formula & symmetry & system & theory & result \\
\hline
Li2IrBr6 & P-31m & - & r²SCAN+D3(BJ) & E_form -1.13 eV/atom \\
Al3Mn4 & #139 & (001) facet, film 10.4 angstroms in thickness & DFT-HSE06 & average DOS within approximately ±0.2 eV of the Fermi level 0.624 states/eV per atom \\